First-principles data

Zr<sub>3</sub>Hf<sub>4</sub>N<sub>7</sub> (space group R-3m), [0001] axis strained by +1%, remaining dimensions unchanged
functional: DFT (PBEsol)
density of states within about 0.4 eV of the Fermi level: 0.303 states/eV per atom
energy relative to the unstrained cell: 1.533 meV/atom
uniaxial stress, positive in tension: 4.444 GPa

PbP (space group C2/m)
functional: DFT-LDA
density of states within about 0.4 eV of the Fermi level: 0.422 states/eV per atom

PtMn<sub>3</sub>N (space group R-3m), +3% (10-10) biaxial strain
functional: DFT (PBEsol)
density of states within about 0.4 eV of the Fermi level: 1.103 states/eV per atom
largest spin moment on one atom: 2.483 μB
mean in-plane stress, positive in tension: 7.270 GPa

PdSe2 (space group Pa-3), +1.5% biaxial strain in the (110) plane
functional: DFT-LDA
density of states within about 0.4 eV of the Fermi level: 0.580 states/eV per atom
energy relative to the unstrained cell: 2.877 meV/atom
mean in-plane stress, positive in tension: 1.744 GPa

V<sub>3</sub>Sb<sub>7</sub> (space group Im-3m), in the unit cell of Mo<sub>3</sub>Sb<sub>7</sub>
functional: DFT-LDA
density of states within about 0.4 eV of the Fermi level: 0.917 states/eV per atom

MoCrB4 (space group P6/mmm)
functional: rSCAN
density of states within about 0.4 eV of the Fermi level: 0.273 states/eV per atom
largest spin moment on one atom: 2.459 μB

In<sub>7</sub>Cu<sub>2</sub>Ag<sub>2</sub>Au (space group P2), -1% (001) biaxial strain
functional: DFT (PBEsol)
density of states within about 0.4 eV of the Fermi level: 0.355 states/eV per atom
mean in-plane stress, positive in tension: -1.237 GPa

InWO3 (space group Pm-3m), started as Pm-3m
functional: LAK
remark: doubtful
density of states within about 0.4 eV of the Fermi level: 0.253 states/eV per atom

Cu<sub>6</sub>SeS<sub>5</sub> (space group Cm), -1.6% (010) biaxial strain
functional: r2SCAN meta-GGA
density of states within about 0.4 eV of the Fermi level: 0.344 states/eV per atom
energy relative to the unstrained cell: 4.206 meV/atom
mean in-plane stress, positive in tension: -2.278 GPa

TiMoRu2Si2 (space group Pmc21), on the lattice of TiMoCo2Si2
functional: r2SCAN meta-GGA
density of states within about 0.4 eV of the Fermi level: 0.647 states/eV per atom

VZrHfN<sub>3</sub> (space group P3m1)
functional: r²SCAN+SOC
remark: doubtful
density of states within about 0.4 eV of the Fermi level: 0.456 states/eV per atom

Ti<sub>3</sub>NbO<sub>8</sub> (space group P2/m)
functional: DFT (PBEsol)
remark: doubtful
density of states within about 0.4 eV of the Fermi level: 0.322 states/eV per atom